Computed values

[transition-state theory on rev-vdW-DF2//r²SCAN+rVV10] hydroxylated monoclinic HfO2(-111) slab with a terminal OH density of 2.3 nm⁻² and a bridging OH density of 2.3 nm⁻², reaction Ru(dmbd)(CO)3 → Ru(dmbd)(CO)2* + CO (Ru(dmbd)(CO)3 = tricarbonyl(2,3-dimethylbutadiene)ruthenium), 1.31 nm² supercell, gas pressure 10 Pa (remark: this method missed its lab check on sticking probabilities; with estimated vibrations): log10(net TOF / s⁻¹) at 150 °C, without competing reactions = -10.6, log10(net TOF / s⁻¹) at 250 °C, without competing reactions = -8.9, log10(net TOF / s⁻¹) at 350 °C, without competing reactions = -7.7, log10(net TOF / s⁻¹) at 450 °C, without competing reactions = -6.8